Relaxed structures from a DFT study of Cu(CH3CH(CH2)CH3) adsorbed on Al/Cu-terminated η2-CuAl(001) (axes b < c < a)

They can include metastable forms and reference structures, such as a clean host or a free molecule. Learned potentials proposed many of the starting structures, and made any amorphous part.

A slab (Al60C4Cu56H9), relaxed in rev-vdW-DF2 with the first 80 atoms held:
129
Lattice="11.861 0 0 -5.7262 10.3872 0 0 0 30" pbc="T T F"
Al 3.222 1.439 6
Cu 5.719 1.651 6.026
Al -0.295 3.516 6
Cu 2.202 3.728 6.026
Al 8.048 5.594 6
Cu -1.315 5.806 6.026
Al 4.531 7.671 6
Cu 7.028 7.883 6.026
Al 1.013 9.749 6
Cu 3.511 9.961 6.026
Al 8.217 1.863 6.053
Al 4.699 3.94 6.053
Al 1.182 6.018 6.053
Al -2.335 8.095 6.053
Al 6.008 10.173 6.053
Cu 1.074 1.818 7.314
Cu 9.417 3.895 7.314
Cu 5.9 5.973 7.314
Cu 2.382 8.05 7.314
Cu -1.135 10.128 7.314
Cu 10.333 1.429 7.399
Cu 6.815 3.507 7.399
Cu 3.298 5.584 7.399
Cu -0.219 7.662 7.399
Cu -3.737 9.739 7.399
Al 5.745 1.694 8.638
Al 2.228 3.772 8.638
Al -1.29 5.849 8.638
Al 7.054 7.926 8.638
Al 3.536 10.004 8.638
Al 2.954 0.985 8.86
Al -0.563 3.063 8.86
Al 7.78 5.14 8.86
Al 4.263 7.217 8.86
Al 0.745 9.295 8.86
Al 0.163 0.276 9.083
Al 8.507 2.353 9.083
Al 4.989 4.431 9.083
Al 1.472 6.508 9.083
Al -2.046 8.586 9.083
Cu 7.436 0.541 10.321
Cu 3.919 2.618 10.321
Cu 0.401 4.696 10.321
Cu -3.116 6.773 10.321
Cu 5.227 8.851 10.321
Cu 4.834 0.152 10.406
Cu 1.317 2.229 10.406
Cu -2.201 4.307 10.406
Cu 6.143 6.384 10.406
Cu 2.625 8.462 10.406
Al 9.552 0.107 11.668
Cu 0.189 0.319 11.694
Al 2.686 0.531 11.72
Al 6.035 2.185 11.668
Cu 8.532 2.397 11.694
Al -0.832 2.608 11.72
Al 2.517 4.262 11.668
Cu 5.015 4.474 11.694
Al 7.512 4.686 11.72
Al -1 6.34 11.668
Cu 1.497 6.551 11.694
Al 3.995 6.763 11.72
Al -4.518 8.417 11.668
Cu -2.02 8.629 11.694
Al 0.477 8.841 11.72
Cu 7.404 0.486 12.982
Cu 3.886 2.564 12.982
Cu 0.369 4.641 12.982
Cu -3.148 6.718 12.982
Cu 5.195 8.796 12.982
Cu 4.802 0.097 13.067
Cu 1.284 2.175 13.067
Cu -2.233 4.252 13.067
Cu 6.111 6.33 13.067
Cu 2.593 8.407 13.067
Al 0.214 0.362 14.305
Al 8.557 2.44 14.305
Al 5.04 4.517 14.305
Al 1.523 6.595 14.305
Al -1.995 8.672 14.305
Al 5.783 1.772 14.524
Al -1.24 5.917 14.53
Al 7.107 7.995 14.523
Al 3.571 10.084 14.521
Al 2.225 3.771 14.609
Al 3.008 1.003 14.741
Al -0.574 3.116 14.736
Al 7.803 5.194 14.747
Al 0.782 9.341 14.748
Al 4.315 7.307 14.785
Cu 3.234 5.48 15.924
Cu 10.255 1.281 16.073
Cu 6.727 3.377 16.065
Cu -0.291 7.523 16.064
Cu -3.83 9.602 16.075
Cu 7.691 0.989 16.177
Cu 4.139 3.079 16.197
Cu 0.7 5.116 16.207
Cu -2.845 7.212 16.179
Cu 5.477 9.273 16.202
Al 0.598 1.017 17.146
Al 8.931 3.072 17.114
Al -1.624 9.304 17.116
Cu 3.041 1.142 17.236
Cu -0.472 3.214 17.224
Al 5.42 5.13 17.188
Cu 7.886 5.299 17.249
Al 1.865 7.215 17.208
Al 5.504 1.324 17.292
Al -1.492 5.462 17.31
Al 6.835 7.534 17.313
Cu 0.833 9.461 17.25
Al 3.296 9.617 17.308
Cu 4.349 7.364 17.36
Al 2.014 3.413 17.627
Cu 3.196 5.396 18.383
H 5.065 3.546 19.669
C 2.31 4.003 19.698
H 3.117 2.003 19.827
H 1.223 3.845 19.838
H 2.457 4.985 20.224
C 3.117 2.928 20.446
C 4.574 3.344 20.637
H 5.15 2.557 21.147
H 4.642 4.264 21.241
H 1.427 2.237 21.646
C 2.463 2.582 21.787
H 3.019 1.786 22.306
H 2.438 3.464 22.447

A slab (Al60C4Cu56H9), relaxed in rev-vdW-DF2 with the first 80 atoms held:
129
Lattice="11.861 0 0 -5.7262 10.3872 0 0 0 30" pbc="T T F"
Al 3.222 1.439 6
Cu 5.719 1.651 6.026
Al -0.295 3.516 6
Cu 2.202 3.728 6.026
Al 8.048 5.594 6
Cu -1.315 5.806 6.026
Al 4.531 7.671 6
Cu 7.028 7.883 6.026
Al 1.013 9.749 6
Cu 3.511 9.961 6.026
Al 8.217 1.863 6.053
Al 4.699 3.94 6.053
Al 1.182 6.018 6.053
Al -2.335 8.095 6.053
Al 6.008 10.173 6.053
Cu 1.074 1.818 7.314
Cu 9.417 3.895 7.314
Cu 5.9 5.973 7.314
Cu 2.382 8.05 7.314
Cu -1.135 10.128 7.314
Cu 10.333 1.429 7.399
Cu 6.815 3.507 7.399
Cu 3.298 5.584 7.399
Cu -0.219 7.662 7.399
Cu -3.737 9.739 7.399
Al 5.745 1.694 8.638
Al 2.228 3.772 8.638
Al -1.29 5.849 8.638
Al 7.054 7.926 8.638
Al 3.536 10.004 8.638
Al 2.954 0.985 8.86
Al -0.563 3.063 8.86
Al 7.78 5.14 8.86
Al 4.263 7.217 8.86
Al 0.745 9.295 8.86
Al 0.163 0.276 9.083
Al 8.507 2.353 9.083
Al 4.989 4.431 9.083
Al 1.472 6.508 9.083
Al -2.046 8.586 9.083
Cu 7.436 0.541 10.321
Cu 3.919 2.618 10.321
Cu 0.401 4.696 10.321
Cu -3.116 6.773 10.321
Cu 5.227 8.851 10.321
Cu 4.834 0.152 10.406
Cu 1.317 2.229 10.406
Cu -2.201 4.307 10.406
Cu 6.143 6.384 10.406
Cu 2.625 8.462 10.406
Al 9.552 0.107 11.668
Cu 0.189 0.319 11.694
Al 2.686 0.531 11.72
Al 6.035 2.185 11.668
Cu 8.532 2.397 11.694
Al -0.832 2.608 11.72
Al 2.517 4.262 11.668
Cu 5.015 4.474 11.694
Al 7.512 4.686 11.72
Al -1 6.34 11.668
Cu 1.497 6.551 11.694
Al 3.995 6.763 11.72
Al -4.518 8.417 11.668
Cu -2.02 8.629 11.694
Al 0.477 8.841 11.72
Cu 7.404 0.486 12.982
Cu 3.886 2.564 12.982
Cu 0.369 4.641 12.982
Cu -3.148 6.718 12.982
Cu 5.195 8.796 12.982
Cu 4.802 0.097 13.067
Cu 1.284 2.175 13.067
Cu -2.233 4.252 13.067
Cu 6.111 6.33 13.067
Cu 2.593 8.407 13.067
Al 0.214 0.362 14.305
Al 8.557 2.44 14.305
Al 5.04 4.517 14.305
Al 1.523 6.595 14.305
Al -1.995 8.672 14.305
Al 5.786 1.758 14.527
Al 7.089 7.991 14.529
Al 3.576 10.072 14.536
Al 2.276 3.804 14.56
Al -1.284 5.908 14.558
Al 2.996 1.016 14.745
Al 7.787 5.188 14.742
Al 4.287 7.265 14.748
Al 0.775 9.339 14.749
Al -0.538 3.109 14.777
Cu 0.629 5.08 15.994
Cu 10.256 1.297 16.095
Cu 6.727 3.366 16.066
Cu 3.173 5.476 16.084
Cu -0.252 7.499 16.085
Cu -3.819 9.596 16.067
Cu 7.702 0.974 16.178
Cu 4.177 3.057 16.171
Cu -2.858 7.211 16.171
Cu 5.482 9.294 16.172
Al 0.603 1.012 17.116
Al 8.933 3.088 17.114
Al 5.385 5.144 17.116
Al -1.615 9.282 17.107
Cu 3.056 1.132 17.247
Cu 7.853 5.298 17.242
Cu 4.346 7.367 17.239
Cu 0.838 9.434 17.244
Al 5.522 1.3 17.298
Cu -0.462 3.234 17.336
Al 6.816 7.54 17.3
Al 3.273 9.55 17.272
Al 2.053 3.403 17.412
Al -1.541 5.502 17.393
Al 1.827 7.098 17.552
Cu 0.654 5.167 18.486
H 0.844 8.679 19.63
C 1.589 6.645 19.67
H 2.685 6.757 19.773
H -1.148 7.186 19.761
H 1.402 5.723 20.283
C 0.859 7.823 20.344
C -0.595 7.489 20.667
H -1.113 8.356 21.106
H 2.644 8.587 21.343
H -0.656 6.654 21.385
C 1.612 8.294 21.591
H 1.114 9.16 22.053
H 1.662 7.488 22.342

A slab (Al60C4Cu56H9), relaxed in rev-vdW-DF2 with the first 80 atoms held:
129
Lattice="11.861 0 0 -5.7262 10.3872 0 0 0 30" pbc="T T F"
Al 3.222 1.439 6
Cu 5.719 1.651 6.026
Al -0.295 3.516 6
Cu 2.202 3.728 6.026
Al 8.048 5.594 6
Cu -1.315 5.806 6.026
Al 4.531 7.671 6
Cu 7.028 7.883 6.026
Al 1.013 9.749 6
Cu 3.511 9.961 6.026
Al 8.217 1.863 6.053
Al 4.699 3.94 6.053
Al 1.182 6.018 6.053
Al -2.335 8.095 6.053
Al 6.008 10.173 6.053
Cu 1.074 1.818 7.314
Cu 9.417 3.895 7.314
Cu 5.9 5.973 7.314
Cu 2.382 8.05 7.314
Cu -1.135 10.128 7.314
Cu 10.333 1.429 7.399
Cu 6.815 3.507 7.399
Cu 3.298 5.584 7.399
Cu -0.219 7.662 7.399
Cu -3.737 9.739 7.399
Al 5.745 1.694 8.638
Al 2.228 3.772 8.638
Al -1.29 5.849 8.638
Al 7.054 7.926 8.638
Al 3.536 10.004 8.638
Al 2.954 0.985 8.86
Al -0.563 3.063 8.86
Al 7.78 5.14 8.86
Al 4.263 7.217 8.86
Al 0.745 9.295 8.86
Al 0.163 0.276 9.083
Al 8.507 2.353 9.083
Al 4.989 4.431 9.083
Al 1.472 6.508 9.083
Al -2.046 8.586 9.083
Cu 7.436 0.541 10.321
Cu 3.919 2.618 10.321
Cu 0.401 4.696 10.321
Cu -3.116 6.773 10.321
Cu 5.227 8.851 10.321
Cu 4.834 0.152 10.406
Cu 1.317 2.229 10.406
Cu -2.201 4.307 10.406
Cu 6.143 6.384 10.406
Cu 2.625 8.462 10.406
Al 9.552 0.107 11.668
Cu 0.189 0.319 11.694
Al 2.686 0.531 11.72
Al 6.035 2.185 11.668
Cu 8.532 2.397 11.694
Al -0.832 2.608 11.72
Al 2.517 4.262 11.668
Cu 5.015 4.474 11.694
Al 7.512 4.686 11.72
Al -1 6.34 11.668
Cu 1.497 6.551 11.694
Al 3.995 6.763 11.72
Al -4.518 8.417 11.668
Cu -2.02 8.629 11.694
Al 0.477 8.841 11.72
Cu 7.404 0.486 12.982
Cu 3.886 2.564 12.982
Cu 0.369 4.641 12.982
Cu -3.148 6.718 12.982
Cu 5.195 8.796 12.982
Cu 4.802 0.097 13.067
Cu 1.284 2.175 13.067
Cu -2.233 4.252 13.067
Cu 6.111 6.33 13.067
Cu 2.593 8.407 13.067
Al 0.214 0.362 14.305
Al 8.557 2.44 14.305
Al 5.04 4.517 14.305
Al 1.523 6.595 14.305
Al -1.995 8.672 14.305
Al 5.798 1.76 14.531
Al 2.283 3.841 14.522
Al -1.255 5.926 14.524
Al 7.089 8.008 14.524
Al 3.529 9.998 14.621
Al 2.976 1.041 14.747
Al 7.814 5.188 14.747
Al 4.32 7.233 14.735
Al 0.734 9.351 14.737
Al -0.505 3.151 14.783
Cu 10.274 1.325 15.923
Cu 6.743 3.369 16.062
Cu 3.206 5.449 16.075
Cu -0.299 7.516 16.071
Cu -3.829 9.614 16.067
Cu 7.75 0.961 16.23
Cu 4.192 3.058 16.177
Cu 0.654 5.124 16.199
Cu -2.861 7.225 16.173
Cu 5.445 9.321 16.21
Al 5.413 5.152 17.112
Al 1.907 7.256 17.134
Al -1.621 9.309 17.112
Al 0.594 0.978 17.2
Al 8.913 3.085 17.169
Cu 7.868 5.315 17.249
Cu 4.35 7.379 17.23
Cu 0.836 9.449 17.225
Cu 3.06 1.147 17.25
Al 5.545 1.309 17.309
Al 2.012 3.382 17.309
Al -1.524 5.476 17.316
Al 6.813 7.561 17.287
Cu -0.469 3.222 17.355
Al 3.32 9.626 17.694
Cu 10.221 1.268 18.366
C 3.479 10.378 19.73
H 4.265 7.62 19.829
H 6.16 9.403 19.767
H 2.39 10.201 19.827
H 9.249 1.08 20.027
C 5.761 9.8 20.716
H -0.118 0.484 20.765
H 2.829 7.913 20.839
C 3.914 8.086 20.767
C 4.251 9.577 20.801
H 6.284 9.29 21.54
H 4.402 7.557 21.601
H 3.916 9.961 21.785

A slab (Al60C4Cu56H9), relaxed in rev-vdW-DF2 with the first 80 atoms held:
129
Lattice="11.861 0 0 -5.7262 10.3872 0 0 0 30" pbc="T T F"
Al 3.222 1.439 6
Cu 5.719 1.651 6.026
Al -0.295 3.516 6
Cu 2.202 3.728 6.026
Al 8.048 5.594 6
Cu -1.315 5.806 6.026
Al 4.531 7.671 6
Cu 7.028 7.883 6.026
Al 1.013 9.749 6
Cu 3.511 9.961 6.026
Al 8.217 1.863 6.053
Al 4.699 3.94 6.053
Al 1.182 6.018 6.053
Al -2.335 8.095 6.053
Al 6.008 10.173 6.053
Cu 1.074 1.818 7.314
Cu 9.417 3.895 7.314
Cu 5.9 5.973 7.314
Cu 2.382 8.05 7.314
Cu -1.135 10.128 7.314
Cu 10.333 1.429 7.399
Cu 6.815 3.507 7.399
Cu 3.298 5.584 7.399
Cu -0.219 7.662 7.399
Cu -3.737 9.739 7.399
Al 5.745 1.694 8.638
Al 2.228 3.772 8.638
Al -1.29 5.849 8.638
Al 7.054 7.926 8.638
Al 3.536 10.004 8.638
Al 2.954 0.985 8.86
Al -0.563 3.063 8.86
Al 7.78 5.14 8.86
Al 4.263 7.217 8.86
Al 0.745 9.295 8.86
Al 0.163 0.276 9.083
Al 8.507 2.353 9.083
Al 4.989 4.431 9.083
Al 1.472 6.508 9.083
Al -2.046 8.586 9.083
Cu 7.436 0.541 10.321
Cu 3.919 2.618 10.321
Cu 0.401 4.696 10.321
Cu -3.116 6.773 10.321
Cu 5.227 8.851 10.321
Cu 4.834 0.152 10.406
Cu 1.317 2.229 10.406
Cu -2.201 4.307 10.406
Cu 6.143 6.384 10.406
Cu 2.625 8.462 10.406
Al 9.552 0.107 11.668
Cu 0.189 0.319 11.694
Al 2.686 0.531 11.72
Al 6.035 2.185 11.668
Cu 8.532 2.397 11.694
Al -0.832 2.608 11.72
Al 2.517 4.262 11.668
Cu 5.015 4.474 11.694
Al 7.512 4.686 11.72
Al -1 6.34 11.668
Cu 1.497 6.551 11.694
Al 3.995 6.763 11.72
Al -4.518 8.417 11.668
Cu -2.02 8.629 11.694
Al 0.477 8.841 11.72
Cu 7.404 0.486 12.982
Cu 3.886 2.564 12.982
Cu 0.369 4.641 12.982
Cu -3.148 6.718 12.982
Cu 5.195 8.796 12.982
Cu 4.802 0.097 13.067
Cu 1.284 2.175 13.067
Cu -2.233 4.252 13.067
Cu 6.111 6.33 13.067
Cu 2.593 8.407 13.067
Al 0.214 0.362 14.305
Al 8.557 2.44 14.305
Al 5.04 4.517 14.305
Al 1.523 6.595 14.305
Al -1.995 8.672 14.305
Al 5.78 1.77 14.53
Al -1.24 5.92 14.525
Al 7.107 7.995 14.522
Al 3.571 10.084 14.523
Al 2.228 3.769 14.609
Al 3.006 1.001 14.736
Al -0.573 3.119 14.74
Al 7.803 5.194 14.748
Al 0.782 9.341 14.747
Al 4.315 7.307 14.785
Cu 3.238 5.478 15.924
Cu 10.259 1.282 16.075
Cu 6.729 3.377 16.064
Cu -0.29 7.521 16.065
Cu -3.829 9.599 16.073
Cu 7.69 0.991 16.179
Cu 4.143 3.083 16.206
Cu 0.699 5.112 16.197
Cu -2.846 7.213 16.177
Cu 5.478 9.273 16.202
Al 0.603 1.015 17.146
Al 8.933 3.07 17.116
Al -1.62 9.304 17.114
Cu 3.044 1.138 17.224
Cu -0.466 3.215 17.236
Al 5.418 5.117 17.207
Al 1.876 7.223 17.189
Cu 0.834 9.464 17.249
Al 5.504 1.331 17.311
Cu 7.884 5.297 17.25
Al -1.496 5.46 17.295
Al 6.832 7.529 17.309
Al 3.299 9.623 17.312
Cu 4.35 7.364 17.36
Al 2.018 3.411 17.627
Cu 3.183 5.405 18.383
C 2.398 3.951 19.698
H 0.665 6.135 19.677
H 2.792 2.925 19.834
H 0.258 3.683 19.829
H 3.185 4.558 20.222
C 1.067 4.13 20.448
C 0.723 5.605 20.644
H -0.247 5.725 21.15
H 1.491 6.109 21.254
H 1.287 2.312 21.64
C 1.085 3.385 21.786
H 0.12 3.481 22.308
H 1.87 3.789 22.446

A slab (Al60C4Cu56H9), relaxed in rev-vdW-DF2 with the first 80 atoms held:
129
Lattice="11.861 0 0 -5.7262 10.3872 0 0 0 30" pbc="T T F"
Al 3.222 1.439 6
Cu 5.719 1.651 6.026
Al -0.295 3.516 6
Cu 2.202 3.728 6.026
Al 8.048 5.594 6
Cu -1.315 5.806 6.026
Al 4.531 7.671 6
Cu 7.028 7.883 6.026
Al 1.013 9.749 6
Cu 3.511 9.961 6.026
Al 8.217 1.863 6.053
Al 4.699 3.94 6.053
Al 1.182 6.018 6.053
Al -2.335 8.095 6.053
Al 6.008 10.173 6.053
Cu 1.074 1.818 7.314
Cu 9.417 3.895 7.314
Cu 5.9 5.973 7.314
Cu 2.382 8.05 7.314
Cu -1.135 10.128 7.314
Cu 10.333 1.429 7.399
Cu 6.815 3.507 7.399
Cu 3.298 5.584 7.399
Cu -0.219 7.662 7.399
Cu -3.737 9.739 7.399
Al 5.745 1.694 8.638
Al 2.228 3.772 8.638
Al -1.29 5.849 8.638
Al 7.054 7.926 8.638
Al 3.536 10.004 8.638
Al 2.954 0.985 8.86
Al -0.563 3.063 8.86
Al 7.78 5.14 8.86
Al 4.263 7.217 8.86
Al 0.745 9.295 8.86
Al 0.163 0.276 9.083
Al 8.507 2.353 9.083
Al 4.989 4.431 9.083
Al 1.472 6.508 9.083
Al -2.046 8.586 9.083
Cu 7.436 0.541 10.321
Cu 3.919 2.618 10.321
Cu 0.401 4.696 10.321
Cu -3.116 6.773 10.321
Cu 5.227 8.851 10.321
Cu 4.834 0.152 10.406
Cu 1.317 2.229 10.406
Cu -2.201 4.307 10.406
Cu 6.143 6.384 10.406
Cu 2.625 8.462 10.406
Al 9.552 0.107 11.668
Cu 0.189 0.319 11.694
Al 2.686 0.531 11.72
Al 6.035 2.185 11.668
Cu 8.532 2.397 11.694
Al -0.832 2.608 11.72
Al 2.517 4.262 11.668
Cu 5.015 4.474 11.694
Al 7.512 4.686 11.72
Al -1 6.34 11.668
Cu 1.497 6.551 11.694
Al 3.995 6.763 11.72
Al -4.518 8.417 11.668
Cu -2.02 8.629 11.694
Al 0.477 8.841 11.72
Cu 7.404 0.486 12.982
Cu 3.886 2.564 12.982
Cu 0.369 4.641 12.982
Cu -3.148 6.718 12.982
Cu 5.195 8.796 12.982
Cu 4.802 0.097 13.067
Cu 1.284 2.175 13.067
Cu -2.233 4.252 13.067
Cu 6.111 6.33 13.067
Cu 2.593 8.407 13.067
Al 0.214 0.362 14.305
Al 8.557 2.44 14.305
Al 5.04 4.517 14.305
Al 1.523 6.595 14.305
Al -1.995 8.672 14.305
Al 5.785 1.757 14.529
Al 7.09 7.993 14.527
Al 3.577 10.072 14.536
Al 2.276 3.805 14.56
Al -1.285 5.907 14.561
Al 2.993 1.015 14.742
Al 7.787 5.192 14.746
Al 4.287 7.265 14.748
Al 0.776 9.339 14.748
Al -0.535 3.107 14.778
Cu 0.628 5.081 15.995
Cu 10.255 1.298 16.095
Cu 6.731 3.365 16.067
Cu 3.173 5.477 16.085
Cu -0.254 7.501 16.082
Cu -3.817 9.593 16.066
Cu 7.702 0.979 16.172
Cu 4.178 3.056 16.172
Cu -2.856 7.211 16.172
Cu 5.479 9.293 16.178
Al 0.602 1.006 17.114
Al 8.94 3.095 17.115
Al 5.392 5.145 17.107
Al -1.612 9.278 17.116
Cu 3.058 1.125 17.241
Cu 7.861 5.3 17.247
Cu 4.342 7.366 17.242
Cu 0.837 9.441 17.238
Al 5.522 1.3 17.3
Cu -0.46 3.235 17.336
Al 6.818 7.541 17.298
Al 3.267 9.556 17.27
Al 2.047 3.385 17.397
Al -1.526 5.52 17.414
Al 1.816 7.106 17.547
Cu 0.697 5.146 18.488
H 3.682 7.023 19.597
C 1.542 6.684 19.666
H 3.346 4.559 19.776
H 1.099 7.693 19.77
H 0.84 6.066 20.286
C 2.934 6.632 20.327
C 3.356 5.206 20.67
H 4.371 5.185 21.094
H 2.746 8.583 21.288
H 2.667 4.76 21.407
C 2.993 7.544 21.555
H 3.998 7.539 22.006
H 2.274 7.212 22.321
